DFT results

compound & symmetry & case & functional & remark & result \\
\hline
ε-Ti2N & P42/mnm & neutral O interstitial, 24-atom cell & DFT-PBE & - & N(E) within ~0.4 eV of E_F 0.529 states/eV per atom \\
AlIn5Te3Se3 & - & sheet & LAK & doubtful: it includes the strain energy of another functional's geometry & ΔE_mix vs. isostructural 2D In2TeSe and 2D Al2TeSe 0.538 meV/atom \\
trigonal ZnMgO2(11-20) slab & P3m1 & 9.8 Å thick layer & WC & - & EA 3.69 eV \\
ZrGeSi & C2/c & (001) surface, 11.3 Å film & DFT-PBE & - & vacuum work function 3.50 eV \\
Ti2MnCo & P4/mmm & (110) surface, 8.4 Å film & RPBE & doubtful: it includes the strain energy of another functional's geometry & surface energy per unit area 2.32 J/m2 \\
Hf3CoPd2Ge3 & Amm2 & - & DFT-PBE & - & atomic volume 16.5 Å³/atom \\
trigonal Ta2HfC3(10-10) slab & P-3m1 & 8.3 Å thick layer & DFT-PBEsol & - & surface energy per unit area 4.07 J/m2 \\
SnSi2O6 & C2 & - & DFT-PBE & - & computed electronic band gap 3.21 eV \\